Sr2SeBr2, substitutional Cl on the Br site in a sheet, 1 out of 14 by PBEsol => substitution energy -0.38 eV
orthorhombic W3S2Te2Se2 (Imm2) by vdW-DF-cx (remark: doubtful: it includes the strain energy of another functional's geometry) => energy of mixing from W3S2Se4 and W3S2Te4 in the P-6m2 structure -1.899 meV/atom
tetragonal Pd4As(001) surface (P-42_1c), 5.7 Å thick film by r2SCAN => mean distance to the nearest neighbour 2.399 Å, distance between the film's outermost nuclei 4.314 Å, shortest distance between two atoms 2.381 Å
trigonal Hf10Ge7 (P-31m), neutral Hf vacancy defect (site 2 of 3), supercell of 34 atoms by r2SCAN => mean outward shift of the defect site's first shell of neighbours -0.047 Å, largest shift of a host atom 0.180 Å
orthorhombic IrNi5Cu2 (Immm) by r2SCAN => net magnetic moment 0.41 μB per atom
monoclinic Ga2Al3Sb2P3 (Cm) by MACE-MPA-0 (machine-learned potential) => longitudinal speed of sound in a polycrystal 5.524 km/s, transverse speed of sound in a polycrystal 2.984 km/s, elastic Debye temperature 344.4 K
hexagonal cobalt metal (Co) (P6/mmm) by PBEsol => density of states within about 0.2 eV of the Fermi level 0.730 states/eV per atom, mean Fermi velocity 3.491 10⁵ m/s, spin polarisation near the Fermi level -53.43 %, largest spin moment on one atom 1.641 μB, magnetocrystalline anisotropy (positive for an easy axis) -0.142 meV/atom, orbital moment of the most magnetic element 0.056 μB [experimental value: Co (phase not stated): ordered moment = 1.71 μB (for Co, net of 3d and 4s parts, neutron diffraction)]
Co6Mg3AlSi2 (Immm) by HSE06 => formation energy -0.11 eV per atom
monoclinic Li2PbGeS3Se(010) surface (Cm), 9.2 Å thick film by HSE06 => ionization potential 5.71 eV
cubic CuMn2Se4 (Fd-3m), neutral Se antisite on the Cu site, supercell of 28 atoms by GAM => density of states within about 0.4 eV of the Fermi level 0.384 states/eV per atom, spin polarisation near the Fermi level 81.33 %, net spin moment of the cell 29 μB, largest spin moment on one atom 3.941 μB
triclinic RbSbS2(010) surface (P-1), 9.2 Å thick film by HSE06 => mean distance to the nearest neighbour 2.619 Å, distance between the film's outermost nuclei 8.551 Å, shortest distance between two atoms 2.306 Å
Ta4Nb4Mo, (110) film, about 14 Å thick (on the ordered crystal's own axes), with V for the outermost Nb by PBEsol => mean distance to the nearest neighbour 2.652 Å, height between the outermost atoms 10.98 Å, distance from a replaced site to the nearest atom of the rest of the film 2.601 Å